DFT results

* tetragonal cesium magnesium bromide Cs₃MgBr₅ (I4/mcm, #140), gap: HSE06, wavelength: 589, thickness: 500: r²SCAN+rVV10 with independent particles and HSE06's gap, at long wavelengths index of refraction n(λ → ∞) at the independent-particle level 1.69, independent-particle birefringence Δn in the long-wavelength limit 0.002
* monoclinic Tm(SeO₃)Br (P2₁/m, #11): DFT-r2SCAN (remark: 4f moments left out) magnetization M 0.00 Bohr magnetons per atom
* tetragonal intermetallic YIr₄Al₄ (P4/nmm, #129): the learned potential PET-MAD, at its own relaxed structure and not DFT's volume after relaxation with a machine learning potential 15.94 A^3/atom, ML-potential energy of formation for structures optimised with the same potential -0.998 eV atom⁻¹, MLIP energy above competing phases (MLIP-relaxed structures) 39 meV per atom
* monoclinic cesium gadolinium gallium oxide Cs₂GdGaO₄ (P2₁, #4): DFT-r2SCAN E_form -2.37 eV atom⁻¹